Simulation summary

At the DFT (r2SCAN) level, Hf8Pd9Sn7 in F-43m shows an energy of formation of -0.68 eV/atom. According to DFT (r2SCAN), Ti6Sn2H in I4/mmm has an energy of formation of -0.39 eV/atom. At the r²SCAN+rVV10 level, tetragonal Ni₁₂Ge₃Se₂ in I4̄m2, tetragonal shows an energy of formation of -0.23 eV/atom. According to DFT (r2SCAN), cubic Sc₆Ti₆Ta₄C₁₅ in Im3̄m, cubic has an energy of formation of -0.85 eV/atom.